Simulation summary

Q: What does ωB97M-V//r2SCAN+rVV10 give for CF4 on the bare p(2×2)-reconstructed Si(100) surface with buckled dimers (coverage 0.85 per nm², intact) (remark: the same calculation in r2SCAN+rVV10 missed its lab check)?
A: The adsorption energy (negative if bound) is -0.23 eV.